Q: What does LDA on r2SCAN+rVV10 geometries give for an unsupported (101) slab of rutile TiO2 (space group P42/mnm) containing 6 cation layers (2×1 slab, coverage of 1 NH3 per 50 Å² on each face) (remark: not checked against measurements; these methods wrongly put other TiO2 phases below rutile)?
A: The energy relative to the bulk rutile (P42/mnm) phase and free NH3 at 0 K is 211.3 meV per cation.